First-principles data

- (100)-oriented tetragonal Sn2Mg2Sr surface [P4/nmm], 7.1 Å thick: HSE06 CBM depth below vacuum 2.81 eV
- (11-20)-oriented rhombohedral Pb3MgS2Se2 surface [R3m], 6.2 Å thick: r2SCAN CBM depth below vacuum 3.84 eV